First-principles data

When In2GaTe2Se (space group P-3m1) (+3% biaxial strain in the (11-20) plane) is calculated with hybrid DFT (HSE06) (remark: doubtful), the density of states within about 0.2 eV of the Fermi energy is 0.412 states/eV per atom.
We ran DFT-LDA on CaIrAu (space group Imma) and found that its density of states within about 0.2 eV of the Fermi energy is 0.780 states/eV per atom.
When delafossite PdCoO2 (space group R-3m) (+1.6% biaxial strain in the (10-10) plane) is calculated with DFT (r2SCAN), the density of states within about 0.2 eV of the Fermi energy is 0.138 states/eV per atom, the energy difference ΔE with respect to the unstrained lattice is 7.526 meV atom⁻¹ and the mean in-plane stress σ∥ (positive = tensile) is 7.357 GPa.
We ran rSCAN on NiAs-type PtSn and found that its density of states within about 0.2 eV of the Fermi energy is 0.354 states/eV per atom and its average band velocity magnitude at EF is 10.07 10⁵ m/s.
We ran DFT (PBEsol) on PdPt3 (space group I4/mmm) (on the lattice of PdCu3) and found that its density of states within about 0.2 eV of the Fermi energy is 1.298 states/eV per atom, its average band velocity magnitude at EF is 4.238 10⁵ m/s, its directionally averaged bare plasma frequency is 8.556 eV, its free-carrier plasma energy in the ab plane is 8.855 eV, its c-axis Drude plasma frequency is 7.925 eV and its direction-averaged ρλ is 3.789 10⁻¹⁶ Ω m².
We ran DFT (PBEsol) on HfCuSi₂ (space group P4/nmm) (biaxially strained by +2.4% in the (001) plane, cell otherwise fixed) and found that its density of states within about 0.2 eV of the Fermi energy is 0.423 states/eV per atom, its energy difference ΔE with respect to the unstrained lattice is 17.83 meV atom⁻¹ and its mean in-plane stress σ∥ (positive = tensile) is 7.543 GPa.
We ran DFT-LDA on Au₄Al₃ (space group I4/mmm) and found that its density of states within about 0.2 eV of the Fermi energy is 0.168 states/eV per atom.
We ran r2SCAN+rVV10 on VWIrAu (space group Pmmm) and found that its density of states within about 0.2 eV of the Fermi energy is 0.613 states/eV per atom, its average band velocity magnitude at EF is 4.173 10⁵ m/s, its directionally averaged bare plasma frequency is 5.241 eV and its direction-averaged ρλ is 10.32 10⁻¹⁶ Ω m².
When NbV₂Ga₃ (space group C2/m) is calculated with DFT (r2SCAN), the density of states within about 0.2 eV of the Fermi energy is 0.606 states/eV per atom.
We ran DFT (r2SCAN) on ScZn5 (space group F-43m) and found that its density of states within about 0.2 eV of the Fermi energy is 0.397 states/eV per atom.
We ran DFT (PBEsol) on L12 ScRh₃ (cell parameters taken from TaRh₃) and found that its density of states within about 0.2 eV of the Fermi energy is 0.902 states/eV per atom and its average band velocity magnitude at EF is 4.060 10⁵ m/s.
We ran PBEsol+SOC on Au3Ni (space group P63/mmc) and found that its density of states within about 0.2 eV of the Fermi energy is 0.624 states/eV per atom.
We ran r2SCAN+SOC on Ta₄W (space group I4/m) and found that its density of states within about 0.2 eV of the Fermi energy is 1.025 states/eV per atom.
When LaScS₂ (space group R3̄m) (cell parameters taken from LaYS₂) is calculated with SOGGA, the density of states within about 0.2 eV of the Fermi energy is 0.604 states/eV per atom, the average band velocity magnitude at EF is 5.177 10⁵ m/s, the directionally averaged bare plasma frequency is 4.929 eV, the free-carrier plasma energy in the ab plane is 4.691 eV, the c-axis Drude plasma frequency is 5.375 eV and the direction-averaged ρλ is 13.43 10⁻¹⁶ Ω m².
We ran HSE06+D3(BJ) on Ta₂CTe₂ (space group R3̄m) and found that its density of states within about 0.2 eV of the Fermi energy is 0.152 states/eV per atom, its GH is 49.44 GPa, its E_VRH is 124.7 GPa, its elastic constant C11 is 264.9 GPa, its elastic constant C12 is 40.16 GPa and its elastic constant C13 is 35.72 GPa.
When AuSnIn₂ (space group Pm) is calculated with N12, the density of states within about 0.2 eV of the Fermi energy is 0.350 states/eV per atom and the average band velocity magnitude at EF is 9.107 10⁵ m/s.
When ZrRhPdCu (space group Pmmm) (cell parameters taken from ZrRhPdAu) is calculated with DFT (PBEsol), the density of states within about 0.2 eV of the Fermi energy is 0.279 states/eV per atom and the average band velocity magnitude at EF is 3.155 10⁵ m/s.
We ran PBEsol+SOC on TaCoCu4 (space group F-43m) (on the lattice of TaIrCu4) and found that its density of states within about 0.2 eV of the Fermi energy is 0.420 states/eV per atom, its highest spin moment of any atom is 0.287 Bohr magnetons and its largest orbital moment magnitude on any atom is 0.027 Bohr magnetons.
We ran DFT-LDA on ScInZr₂O₄ (space group Cmmm) and found that its density of states within about 0.2 eV of the Fermi energy is 0.409 states/eV per atom.
We ran DFT (r2SCAN) on MnCoNi4 (space group Pmm2) (at 5 GPa) and found that its density of states within about 0.2 eV of the Fermi energy is 0.824 states/eV per atom, its spin polarization near the Fermi level is -63.81 % and its highest spin moment of any atom is 3.590 Bohr magnetons.
We ran TM on Cr2MoVN4 (space group P3m1) and found that its density of states within about 0.2 eV of the Fermi energy is 0.535 states/eV per atom.
We ran DFT (PBEsol) on TaAu3Al2 (space group P4/mmm) and found that its density of states within about 0.2 eV of the Fermi energy is 0.326 states/eV per atom, its GH is 32.09 GPa, its E_VRH is 90.38 GPa, its elastic constant C11 is 209.8 GPa, its elastic constant C12 is 133.2 GPa and its elastic constant C13 is 158.4 GPa.
We ran BEEF-vdW on SrAg₂GeP (space group I4mm) and found that its density of states within about 0.2 eV of the Fermi energy is 0.217 states/eV per atom.
When Nb₅Ag (space group Cmmm) is calculated with DFT (PBEsol), the density of states within about 0.2 eV of the Fermi energy is 0.951 states/eV per atom, the GH is 60.29 GPa, the E_VRH is 162.5 GPa, the Voigt-Reuss-Hill Poisson ratio ν_VRH is 0.348, the polycrystalline longitudinal elastic wave velocity vl is 5.319 km s⁻¹ and the isotropic aggregate VS is 2.571 km s⁻¹.
We ran vdW-DF3-opt2 on Heusler HfPd₂Sn (space group Fm3̄m) (cell parameters taken from TiPd₂Sn) and found that its density of states within about 0.2 eV of the Fermi energy is 0.383 states/eV per atom and its average band velocity magnitude at EF is 5.617 10⁵ m/s.
When WNb₅ (space group C2/m) is calculated with DFT (PBEsol), the density of states within about 0.2 eV of the Fermi energy is 1.184 states/eV per atom, the GH is 37.00 GPa, the E_VRH is 104.6 GPa, the Voigt-Reuss-Hill Poisson ratio ν_VRH is 0.413, the polycrystalline longitudinal elastic wave velocity vl is 4.882 km s⁻¹ and the isotropic aggregate VS is 1.880 km s⁻¹.
We ran r2SCAN+SOC on VCuAl (space group I4mm) and found that its density of states within about 0.2 eV of the Fermi energy is 0.524 states/eV per atom and its average band velocity magnitude at EF is 3.471 10⁵ m/s.
We ran DFT (PBEsol) on WPt2Ni (space group I4/mmm) and found that its density of states within about 0.2 eV of the Fermi energy is 0.688 states/eV per atom, its average band velocity magnitude at EF is 3.488 10⁵ m/s, its GH is 129.4 GPa, its E_VRH is 340.5 GPa, its elastic constant C11 is 403.3 GPa and its elastic constant C12 is 266.2 GPa.
When Hf₃TiC₄ (space group Pmmm) is calculated with r2SCAN-L, the density of states within about 0.2 eV of the Fermi energy is 0.131 states/eV per atom.
We ran HSE06+D3(BJ) on ZrTiTe₄ (space group C2/m) (under 3 GPa) and found that its density of states within about 0.2 eV of the Fermi energy is 0.230 states/eV per atom.
When MnRh₂Al₃ (space group P4/mmm) (cell parameters taken from MnCo₂Al₃) is calculated with DFT (r2SCAN), the density of states within about 0.2 eV of the Fermi energy is 0.330 states/eV per atom, the spin polarization near the Fermi level is -16.05 % and the highest spin moment of any atom is 2.109 Bohr magnetons.
When La₂Al₃Sn (space group Pmm2) is calculated with r2SCAN+D3(BJ), the density of states within about 0.2 eV of the Fermi energy is 0.364 states/eV per atom.